DFT results

HgPbSSe (P2/m, #10)
functional: HLE17
remark: doubtful
hole mass (harmonic mean over directions): 1.055 m_e

Hf2MoPt (Fm-3m, #225), Zr substituting for Hf (ZrHf), 25% Zr
functional: revTPSS
density of states within about 0.4 eV of the Fermi level: 0.442 states/eV per atom

alpha-WP2
functional: optB88-vdW
density of states within about 0.4 eV of the Fermi level: 0.333 states/eV per atom

Sc4Ir3Ag (R-3m, #166)
functional: LDA
density of states within about 0.4 eV of the Fermi level: 0.476 states/eV per atom

Ir2Co5 (C2/m, #12), (001) surface, 5.6 Å film
functional: PBEsol
work function: 4.8 eV

CdZn2SeTe2 (I-4m2, #119)
functional: HSEsol
mean electron effective mass: 0.10 m_e

Hf3Ru2NiGa2Al (Amm2)
functional: PBEsol
formation energy: -0.6 eV/atom

Y3Co2 (P-3m1)
functional: OFR2
density of states within about 0.2 eV of the Fermi level: 0.661 states/eV per atom